Simulation summary

At the HSE06 level, the (100) facet of GeRhRuTa [I4̄m2, No. 119] (t_film = 4.0 Å) shows a work function of 4.3 eV. According to LDA, Bi₂SbTe [R3̄m, No. 166] (remark: doubtful: it relaxed to a cell whose proportions differ from the given one's by over 8%) has an average DOS within approximately ±0.2 eV of the Fermi level of 0.650 states/eV per atom and an average Fermi velocity of 10.35 10⁵ m/s. At the r2SCAN+SOC level, the (110) facet of As₄SSc₅ [I4/m, No. 87] (t_film = 12.0 Å) shows a work function of 3.9 eV. According to MS1, Ti_Ta in Au₄Ta [I4/mmm, No. 139] (site fraction 1/5) has an average DOS within approximately ±0.4 eV of the Fermi level of 0.478 states/eV per atom. At the r2SCAN+rVV10 level, the (11-20) surface of KZn4P3 [R-3m] (10.0 Å film) shows an IP of 4.4 eV. According to PBEsol, BCNi₄ [I422, No. 97] has an average volume per atom of 8 A^3/atom. At the r2SCAN+rVV10+SOC level, Cd substituting for Al (site 2 of 2) in TiNb2Ru6Al3 [C2/m] (1 in 6) shows an average DOS within approximately ±0.4 eV of the Fermi level of 0.568 states/eV per atom. At the vdW-DF3-opt1 level, C₃Ge₂Si₃ [Pm, No. 6] shows an average DOS within approximately ±0.4 eV of the Fermi level of 0.167 states/eV per atom. At the PBEsol level, Sb_Se (site 7 of 8) in ordered Hf₀.₅Zr₀.₅SnSe₄ [P3m1, No. 156] (site fraction 1/32) (remark: doubtful: it includes the strain energy of another functional's geometry) shows an energy of substitution of 2.4 eV. According to PBEsol, CuRuSc₄ [P4/mmm, No. 123] has an average volume per atom of 19 A^3/atom. At the HISS level, Hf₃NZn₃ [Fd3̄m, No. 227] shows an average DOS within approximately ±0.4 eV of the Fermi level of 0.474 states/eV per atom. According to r2SCAN+rVV10, a neutral N vacancy (4-fold site) in LaCoN3 [P-1] (30-atom cell, from the pure elements) (remark: doubtful) has an energy of formation of 1.5 eV.